DFT results

Calculations on the reaction PH3(g) → PH2* + H* (dissociative adsorption) at the two atoms of one dimer (bare Si and bare Si) on clean Si(001)-2×1, calculated in a cell of four dimers (1.18 nm² cell) with transition-state theory on rev-vdW-DF2//r²SCAN+rVV10 (remark: r2SCAN+rVV10 missed its lab check on barriers) yield a log10 of the reaction rate per free site in s⁻¹ from the gas at 1 Torr and 600 °C of 4.6, a log10 of the reaction rate per free site in s⁻¹ from the gas at 1 Torr and 800 °C of 4.3, a log10 of the reaction rate per free site in s⁻¹ from the gas at 1 Torr and 1000 °C of 4.1, a log10(k/s⁻¹) from the adsorbed state at 400 °C of 8.0, a log10(k/s⁻¹) from the adsorbed state at 600 °C of 9.0 and a log10(k/s⁻¹) from the adsorbed state at 800 °C of 9.7.
With transition-state theory on HSE06-D3(BJ)//r²SCAN+rVV10, we obtain for the etch step (*O)3SiF + H2(g) → (*O)2SiHF + *OH (H2 breaking the Si-O back bond) on amorphous SiO2 with 4.1 OH per nm² (at the Si that starts bonded to F at 1.58, O at 1.60, O at 1.61 and O at 1.63 Å, whose 1.63 Å bond breaks, 1.45 nm² cell) (remark: r2SCAN+rVV10 missed its lab check on barriers; one patch of a glass that a learned potential made; one site of one small amorphous model; the reference surface relaxed to a lower form; the surface is metastable, as it has a lower form) a log10 of the reaction rate per free site in s⁻¹ from the gas phase at 1 Torr and 25 °C of -36.5, a log10 of the reaction rate per free site in s⁻¹ from the gas phase at 1 Torr and 250 °C of -19.2 and a log10 of the reaction rate per free site in s⁻¹ from the gas phase at 1 Torr and 600 °C of -10.0.
With transition-state theory on r²SCAN+rVV10, we obtain for the reaction N-H* + SiI4 → N-SiI3* + HI (first ligand exchange) on β-Si3N4(0001) with 6.0 NH2 and 6.0 NH per nm² (1.50 nm² cell) (remark: this method missed its lab check on barriers; a lower path may exist) a log10 of the reaction rate per free site in s⁻¹ from the gas at 1 Torr and 100 °C of -8.8, a log10 of the reaction rate per free site in s⁻¹ from the gas at 1 Torr and 200 °C of -7.1, a log10 of the reaction rate per free site in s⁻¹ from the gas at 1 Torr and 300 °C of -6.0, a log10 of the reaction rate per free site in s⁻¹ from the gas at 1 Torr and 400 °C of -5.2, a log10(k/s⁻¹) from the adsorbed state at 100 °C of -2.2 and a log10(k/s⁻¹) from the adsorbed state at 200 °C of 0.8.
Calculations on the reaction AsH3(g) + H* → AsH2* + H2(g) (exchange with a surface group; the two bonds swap partners) at a surface Ge atom next to Ge on H-covered Si(001)-2×1 (2.36 nm² cell) with transition-state theory on HSE06-D3(BJ)//r²SCAN+rVV10 (remark: not checked against measurements) yield a log10 of the reaction rate per free site in s⁻¹ from the gas at 1 Torr and 400 °C of -9.6, a log10 of the reaction rate per free site in s⁻¹ from the gas at 1 Torr and 600 °C of -6.6, a log10 of the reaction rate per free site in s⁻¹ from the gas at 1 Torr and 800 °C of -4.7, a log10 of the reaction rate per free site in s⁻¹ from the gas at 1 Torr and 1000 °C of -3.3, a log10(k/s⁻¹) from the adsorbed state at 400 °C of -2.1 and a log10(k/s⁻¹) from the adsorbed state at 600 °C of 1.2.
With transition-state theory on HSE06-D3(BJ)//r²SCAN+rVV10 with a CCSD(T) cluster correction, we obtain for the etch step (*Ge)2(*GeH)GeH + HBr(g) → (*Ge)2(*GeH)GeBr + H2(g) (HBr replacing H) on hydrogen-passivated Ge(100)-2×1 surface with one hydrogen atom on each dimer atom (in-plane cell area of 1.28 nm²) (remark: r2SCAN+rVV10 missed its lab check on barriers; a lower path may exist) a log10 of the reaction rate per free site in s⁻¹ from the gas phase at 1 Torr and 25 °C of -16.6, a log10 of the reaction rate per free site in s⁻¹ from the gas phase at 1 Torr and 250 °C of -8.0, a log10 of the reaction rate per free site in s⁻¹ from the gas phase at 1 Torr and 600 °C of -3.2, a log10(k/s⁻¹) for barrier crossing from the adsorbed state at 25 °C of -10.6 and a log10(k/s⁻¹) for barrier crossing from the adsorbed state at 250 °C of -0.5.
Calculations on the etch step (*C)3SiH + HF(g) → (*C)3SiF + H2(g) (HF replacing H) on H/4H-SiC(0001) at a coverage of one H on every surface Si site (in-plane cell area of 0.98 nm²) with transition-state theory on HSE06-D3(BJ)//r²SCAN+rVV10 (remark: r2SCAN+rVV10 missed its lab check on barriers; on the hexagonally stacked one of this polytype's two terraces) yield a log10 of the reaction rate per free site in s⁻¹ from the gas phase at 1 Torr and 25 °C of -21.4, a log10 of the reaction rate per free site in s⁻¹ from the gas phase at 1 Torr and 250 °C of -10.8, a log10 of the reaction rate per free site in s⁻¹ from the gas phase at 1 Torr and 600 °C of -5.1 and a log10(k/s⁻¹) for barrier crossing from the adsorbed state at 25 °C of -14.7.